DFT results

| Crystal | Symmetry | Case | Theory | Result |
|---|---|---|---|---|
| KLuS2 | R-3m | - | r2SCAN meta-GGA | m$_e$* 0.52 m0 |
| SiSb$_4$Se$_7$ | P$\bar{3}$m1 | at the lattice parameters of SiSb$_4$Te$_7$ | rev-vdW-DF2 | average DOS within approximately ±0.4 eV of the Fermi level 0.337 states/eV per atom; single-crystal elastic constant C11 48.78 GPa; single-crystal elastic constant C12 4.81 GPa; single-crystal elastic constant C13 -4.35 GPa; single-crystal elastic constant C33 -6.77 GPa; single-crystal elastic constant C44 3.04 GPa |
| bcc strontium | - | (111) in-plane biaxial strain of +1.5% | DFT-LDA | average DOS within approximately ±0.2 eV of the Fermi level 1.020 states/eV per atom; Fermi-surface average of v$_F$ 3.141 10⁵ m/s; E(ε) − E(0) 2.376 meV atom⁻¹; ⟨σ$_∥$⟩ (tension positive) 0.539 GPa |
| AlIrZrBe | P$\bar{4}$2m | - | PET-OMat-S (machine-learned potential) | formation energy from the elements -0.5 eV/atom |
| C$_2$N$_2$Te | Cmce | - | HLE16 | m$_e$* 0.94 m0 |
| In$_2$Ni$_3$ | P$\bar{3}$m1 | - | PET-OMat-S (machine-learned potential) | single-crystal elastic constant C44 41.89 GPa; Poisson's ratio ν$_H$ in the Hill approximation 0.406; longitudinal acoustic velocity (polycrystalline average) 4.061 km/s; v$_t$ (polycrystal) 1.617 km/s; Debye temperature (elastic) 216.7 K |
| RbClF | I4/mmm | - | DFT (PBEsol) | single-crystal elastic constant C33 60.69 GPa; single-crystal elastic constant C44 4.55 GPa; Poisson's ratio ν$_H$ in the Hill approximation 0.316; longitudinal acoustic velocity (polycrystalline average) 3.259 km/s; v$_t$ (polycrystal) 1.690 km/s; Debye temperature (elastic) 194.5 K |
| Ni$_6$CrHf | Pmm2 | - | r2SCAN meta-GGA | volume 12 Å³/atom |